Calculated properties

compound; space group; theory; result
C8H9NOS; No. 2; r2SCAN+rVV10 shifted to the HSE06 gap; "static index of refraction (electronic only) 1.81; high-frequency dielectric constant 3.28; index of refraction at 589 nm 1.86; long-wavelength birefringence 0.381; birefringence at 589 nm 0.439; νd 22"
lithium magnesium indium telluride (LiMg2InTe4); No. 121; r2SCAN+rVV10 shifted to the HSE06 gap; "static index of refraction (electronic only) 2.41; high-frequency dielectric constant 5.79; index of refraction at 589 nm 2.62; long-wavelength birefringence 0.002; birefringence at 589 nm 0.007; energy at which direct absorption first reaches 1 per micrometre 2.73 eV"
GaO4Sb; No. 65; r2SCAN shifted to the HSE06 gap; "static index of refraction (electronic only) 1.94; high-frequency dielectric constant 3.76; index of refraction at 589 nm 1.97; long-wavelength birefringence 0.091; birefringence at 589 nm 0.087; νd 36"
B2MgMnO5; No. 2; r2SCAN+U shifted to the HSE06 gap; "static index of refraction (electronic only) 1.69; high-frequency dielectric constant 2.85; index of refraction at 589 nm 1.70; long-wavelength birefringence 0.078; birefringence at 589 nm 0.081; νd 61"
silver tantalum sulfide (Ag3TaS4); No. 31; r2SCAN shifted to the HSE06 gap; "static index of refraction (electronic only) 2.62; high-frequency dielectric constant 6.85; index of refraction at 589 nm 2.92; long-wavelength birefringence 0.088; birefringence at 589 nm 0.127; energy at which direct absorption first reaches 1 per micrometre 2.81 eV"
potassium lithium lanthanum bromide (KLiLa2Br8); No. 10; r2SCAN+rVV10 shifted to the HSE06 gap; "static index of refraction (electronic only) 1.81; high-frequency dielectric constant 3.27; index of refraction at 589 nm 1.85; long-wavelength birefringence 0.082; birefringence at 589 nm 0.093; νd 27"
C7H7N3OS; No. 2; r2SCAN+rVV10 shifted to the HSE06 gap; "static index of refraction (electronic only) 1.85; high-frequency dielectric constant 3.41; index of refraction at 589 nm 1.91; long-wavelength birefringence 0.498; birefringence at 589 nm 0.570; νd 17"
potassium sodium niobium selenide (K2NaNbSe4); No. 121; r2SCAN+rVV10 shifted to the HSE06 gap; "static index of refraction (electronic only) 2.32; high-frequency dielectric constant 5.36; index of refraction at 589 nm 2.60; long-wavelength birefringence 0.029; birefringence at 589 nm 0.017; energy at which direct absorption first reaches 1 per micrometre 2.31 eV"